Relaxed structures from a DFT study of the reaction O-InMe2* + N2O → O-InMe(OMe)* + N2 (oxidant's insertion; following O-H* + InMe3 → O-InMe2* + CH4; the grafted In is bonded to one O and one OH of the surface) on α-cristobalite SiO2(101) with 4.9 single silanols per nm²

They can include metastable forms, forms that only their symmetry keeps from distorting, and reference structures, such as a clean host or a free molecule. Many lattices were held, and may come from another functional. Learned potentials proposed many of the starting structures, and made any amorphous part.

A slab (2 C, 21 H, 1 In, 65 O and 32 Si atoms), relaxed in r2SCAN+rVV10 with the first 40 atoms held:
121
Lattice="12.8567 0 0 -2.0524 12.6918 0 0 0 25" pbc="T T F"
H 7.08 2.814 6
H 3.353 5.987 6
H -0.375 9.16 6
H 8.755 12.333 6
H 1.73 0.184 6.474
H 10.859 3.357 6.474
H 7.132 6.53 6.474
H 3.405 9.703 6.474
O 5.86 1.102 7.332
O 2.133 4.275 7.332
O 11.262 7.448 7.332
O 7.535 10.621 7.332
Si 6.589 2.542 7.355
Si 2.862 5.715 7.355
Si -0.866 8.888 7.355
Si 8.264 12.061 7.355
Si 2.254 0.294 7.843
O 9.266 0.518 7.774
Si 11.383 3.467 7.843
O 5.539 3.691 7.774
Si 7.656 6.64 7.843
O 1.812 6.864 7.774
Si 3.929 9.813 7.843
O 10.942 10.037 7.774
O 0 2.816 7.898
O 9.129 5.989 7.898
O 5.402 9.162 7.898
O 1.675 12.335 7.898
Si 5.232 0.017 8.345
O 2.383 1.84 8.29
Si 1.505 3.19 8.345
O 11.512 5.013 8.29
Si 10.634 6.363 8.345
O 7.785 8.186 8.29
Si 6.907 9.536 8.345
O 4.058 11.358 8.29
O 7.806 2.577 8.414
O 4.078 5.75 8.414
O 0.351 8.923 8.414
O 9.48 12.096 8.414
Si 9.106 1.72 8.851
O 10.409 2.673 8.867
Si 5.376 4.895 8.865
O 6.685 5.842 8.865
Si 1.647 8.067 8.852
O 2.957 9.014 8.868
Si 10.779 11.239 8.851
O -0.773 12.194 8.865
O 5.29 0.627 9.839
O 1.541 3.828 9.826
O 10.635 6.993 9.831
O 6.974 10.145 9.833
O 1.396 7.513 10.347
O 10.564 10.675 10.345
O 8.908 1.141 10.35
O 5.163 4.379 10.386
O 0.059 2.149 11.197
O 5.519 8.425 11.21
O 1.742 11.628 11.199
Si 4.589 0.34 11.26
Si 0.86 3.557 11.257
O 9.187 5.324 11.258
Si 9.972 6.745 11.279
Si 6.298 9.841 11.259
O 5.257 11.058 11.539
O 3.594 1.568 11.579
O -0.155 4.762 11.6
O 8.963 7.954 11.638
Si 9.381 1.347 11.885
Si 5.609 4.553 11.939
Si 1.886 7.7 11.877
Si 11.059 10.877 11.874
O 3.356 7.061 12.037
O 10.856 0.751 12.134
O 7.088 3.944 12.148
O -0.34 10.232 12.079
O 9.446 2.903 12.294
O 2.015 9.25 12.317
O -1.661 12.445 12.258
O 5.741 0.308 12.421
Si 12.407 1.125 12.354
O 2.009 3.526 12.396
Si 8.637 4.301 12.397
O 5.687 6.095 12.426
O 11.143 6.741 12.393
Si 4.871 7.498 12.39
O 7.409 9.885 12.431
Si 1.192 10.65 12.395
Si 3.337 2.666 12.743
Si 5.052 12.179 12.67
O 8.34 0.506 12.811
Si -0.396 5.88 12.75
O 0.863 6.89 12.838
Si 8.776 9.079 12.799
O 9.997 10.133 12.83
O 4.579 3.694 12.854
O -0.226 1.844 13.806
O 5.007 8.359 13.752
O 1.401 11.409 13.791
O 8.823 4.976 13.864
H 3.154 0.899 14.076
O 3.031 1.862 14.132
H 5.184 10.422 14.054
O 4.823 11.334 14.095
H 0.677 1.8 14.15
H -0.463 4.215 14.244
O -0.711 5.145 14.169
H 9.729 5.095 14.18
O 8.696 8.42 14.271
H 8.208 7.596 14.369
H 4.229 8.553 14.381
H 1.198 8.556 15.082
In 2.842 11.186 15.249
H 2.387 7.277 15.349
O 3.192 9.173 15.329
C 2.111 8.298 15.634
H 5.636 0.85 16.275
C 4.968 0.08 16.664
H 1.888 8.304 16.708
H 3.971 0.501 16.785
H 3.289 12.414 17.621

A slab (2 C, 21 H, 1 In, 65 O and 32 Si atoms), relaxed in r2SCAN+rVV10 with the first 40 atoms held:
121
Lattice="12.8567 0 0 -2.0524 12.6918 0 0 0 25" pbc="T T F"
H 7.08 2.814 6
H 3.353 5.987 6
H -0.375 9.16 6
H 8.755 12.333 6
H 1.73 0.184 6.474
H 10.859 3.357 6.474
H 7.132 6.53 6.474
H 3.405 9.703 6.474
O 5.86 1.102 7.332
O 2.133 4.275 7.332
O 11.262 7.448 7.332
O 7.535 10.621 7.332
Si 6.589 2.542 7.355
Si 2.862 5.715 7.355
Si -0.866 8.888 7.355
Si 8.264 12.061 7.355
Si 2.254 0.294 7.843
O 9.266 0.518 7.774
Si 11.383 3.467 7.843
O 5.539 3.691 7.774
Si 7.656 6.64 7.843
O 1.812 6.864 7.774
Si 3.929 9.813 7.843
O 10.942 10.037 7.774
O 0 2.816 7.898
O 9.129 5.989 7.898
O 5.402 9.162 7.898
O 1.675 12.335 7.898
Si 5.232 0.017 8.345
O 2.383 1.84 8.29
Si 1.505 3.19 8.345
O 11.512 5.013 8.29
Si 10.634 6.363 8.345
O 7.785 8.186 8.29
Si 6.907 9.536 8.345
O 4.058 11.358 8.29
O 7.806 2.577 8.414
O 4.078 5.75 8.414
O 0.351 8.923 8.414
O 9.48 12.096 8.414
Si 9.109 1.72 8.852
O 10.408 2.678 8.867
Si 5.379 4.893 8.856
O 6.681 5.85 8.865
Si 1.651 8.066 8.854
O 2.956 9.02 8.866
Si 10.777 11.237 8.852
O -0.775 12.191 8.867
O 5.225 0.644 9.838
O 1.519 3.847 9.814
O 10.654 7.009 9.823
O 6.954 10.178 9.821
O 10.54 10.651 10.336
O 8.943 1.144 10.357
O 5.196 4.334 10.362
O 1.465 7.488 10.352
O 0.078 2.182 11.245
O 9.176 5.362 11.236
O 5.444 8.534 11.215
Si 6.258 9.932 11.244
Si 4.541 0.431 11.29
Si 0.85 3.608 11.258
Si 9.971 6.774 11.259
O 1.695 11.718 11.289
O 5.249 11.16 11.545
O 3.581 1.675 11.644
O -0.182 4.814 11.576
O 8.952 7.985 11.585
Si 9.422 1.379 11.889
Si 5.653 4.557 11.903
Si 1.917 7.727 11.89
Si 11.05 10.855 11.861
O -0.352 10.199 12.046
O 10.885 0.781 12.187
O 7.124 3.949 12.172
O 3.391 7.118 12.162
O -1.667 12.422 12.218
O 9.501 2.945 12.26
O 5.777 6.13 12.27
O 2.038 9.289 12.258
O 5.742 0.426 12.399
Si 12.453 1.127 12.388
O 2.011 3.664 12.373
Si 8.674 4.325 12.384
O 11.122 6.79 12.397
Si 4.936 7.502 12.368
O 7.387 9.955 12.403
Si 1.163 10.655 12.418
Si -0.404 5.929 12.733
Si 8.724 9.099 12.741
Si 5.035 12.291 12.67
O 8.351 0.583 12.824
Si 3.317 2.799 12.799
O 0.862 6.93 12.83
O 9.986 10.102 12.832
O 4.601 3.795 12.859
O -0.116 1.779 13.85
O 8.929 5.005 13.845
O 5.193 8.231 13.817
O 1.304 11.275 13.869
H 0.814 1.77 14.14
O -0.757 5.2 14.149
H 6.104 8.149 14.144
H 5.142 10.591 14.15
O 4.761 11.484 14.107
O 2.932 2.159 14.218
H 9.848 4.973 14.154
O 8.365 8.367 14.155
H -0.315 4.365 14.342
H 8.764 7.504 14.32
H 3.612 1.589 14.717
H 6.634 1.509 15.222
In 2.732 11.47 15.286
O 4.678 0.798 15.471
C 5.771 1.594 15.896
H 5.459 2.644 15.908
H 3.66 9.087 16.064
C 3.25 9.914 16.645
H 6.098 1.325 16.909
H 2.36 9.576 17.174
H 3.99 10.267 17.362

A slab (2 C, 21 H, 1 In, 65 O and 32 Si atoms), relaxed in r2SCAN+rVV10 with the first 40 atoms held:
121
Lattice="12.8567 0 0 -2.0524 12.6918 0 0 0 25" pbc="T T F"
H 7.08 2.814 6
H 3.353 5.987 6
H -0.375 9.16 6
H 8.755 12.333 6
H 1.73 0.184 6.474
H 10.859 3.357 6.474
H 7.132 6.53 6.474
H 3.405 9.703 6.474
O 5.86 1.102 7.332
O 2.133 4.275 7.332
O 11.262 7.448 7.332
O 7.535 10.621 7.332
Si 6.589 2.542 7.355
Si 2.862 5.715 7.355
Si -0.866 8.888 7.355
Si 8.264 12.061 7.355
Si 2.254 0.294 7.843
O 9.266 0.518 7.774
Si 11.383 3.467 7.843
O 5.539 3.691 7.774
Si 7.656 6.64 7.843
O 1.812 6.864 7.774
Si 3.929 9.813 7.843
O 10.942 10.037 7.774
O 0 2.816 7.898
O 9.129 5.989 7.898
O 5.402 9.162 7.898
O 1.675 12.335 7.898
Si 5.232 0.017 8.345
O 2.383 1.84 8.29
Si 1.505 3.19 8.345
O 11.512 5.013 8.29
Si 10.634 6.363 8.345
O 7.785 8.186 8.29
Si 6.907 9.536 8.345
O 4.058 11.358 8.29
O 7.806 2.577 8.414
O 4.078 5.75 8.414
O 0.351 8.923 8.414
O 9.48 12.096 8.414
Si 9.109 1.72 8.853
O 10.408 2.678 8.867
Si 5.378 4.894 8.856
O 6.681 5.849 8.865
Si 1.651 8.066 8.854
O 2.956 9.02 8.866
Si 10.777 11.237 8.852
O -0.775 12.19 8.867
O 5.225 0.64 9.84
O 1.52 3.845 9.814
O 10.656 7.007 9.823
O 6.956 10.177 9.821
O 10.536 10.653 10.337
O 8.941 1.15 10.36
O 5.194 4.34 10.364
O 1.462 7.488 10.351
O 0.09 2.164 11.238
O 9.186 5.345 11.229
O 5.452 8.521 11.207
Si 6.261 9.922 11.242
Si 4.542 0.421 11.291
Si 0.853 3.596 11.257
Si 9.975 6.761 11.258
O 1.698 11.706 11.285
O 5.247 11.144 11.547
O 3.581 1.663 11.649
O -0.186 4.795 11.579
O 8.949 7.966 11.587
Si 9.42 1.374 11.894
Si 5.65 4.555 11.906
Si 1.914 7.72 11.891
Si 11.046 10.846 11.864
O -0.354 10.192 12.04
O 10.886 0.78 12.184
O 7.123 3.947 12.167
O 3.391 7.114 12.156
O -1.673 12.411 12.236
O 9.495 2.936 12.281
O 5.774 6.126 12.286
O 2.032 9.28 12.268
O 5.743 0.414 12.4
Si 12.454 1.12 12.388
O 2.013 3.655 12.373
Si 8.673 4.321 12.383
O 11.125 6.778 12.396
Si 4.935 7.5 12.366
O 7.39 9.942 12.401
Si 1.159 10.649 12.417
Si -0.403 5.913 12.733
Si 8.723 9.081 12.742
Si 5.035 12.276 12.671
O 8.352 0.567 12.823
Si 3.318 2.789 12.801
O 0.864 6.914 12.828
O 9.985 10.083 12.831
O 4.603 3.785 12.859
O -0.118 1.789 13.844
O 8.92 5.02 13.839
O 5.185 8.247 13.808
O 1.296 11.278 13.865
H 0.811 1.775 14.139
O -0.753 5.184 14.15
H 6.091 8.161 14.145
H 5.11 10.558 14.13
O 4.76 11.465 14.105
O 2.933 2.152 14.221
H 9.835 4.982 14.157
O 8.367 8.345 14.154
H -0.337 4.331 14.324
H 8.724 7.458 14.288
H 3.616 1.588 14.724
H 6.447 1.732 14.812
In 2.728 11.475 15.279
O 4.693 0.805 15.477
C 5.844 1.597 15.72
H 5.526 2.589 16.06
H 3.545 9.054 16.064
H 6.485 1.161 16.497
C 3.233 9.923 16.645
H 2.366 9.661 17.249
H 4.047 10.244 17.294
